Simulation summary

Ru6Pt6CuNi3 (space group No. 42) | BEEF-vdW | theoretical band gap Eg 0.00 eV